Computed values

crystal & system & theory & remark & impurity segregation energy at its preferred segregation site, relative to its preferred site in bulk molybdenum (negative if bound) [eV] \\
\hline
Ag at the Σ9 (221)[1-10] symmetric tilt grain boundary in bcc Mo & 1.12 solute atoms per nm² & RPBE & the same calculation in r2SCAN missed its lab check & -1.01 \\